Simulation summary

r2SCAN gives a freestanding 0.64-nm-thick (0001)-oriented thin film of Ru (P63/mmc) (thickness: 3 atomic layers, adsorbate: Cl (ordered, top side only), coverage: 7.9 atoms/nm²) (remark: this method missed its lab check on elements' work functions) an electron work function W, mean of the top and bottom sides of 5.20 eV.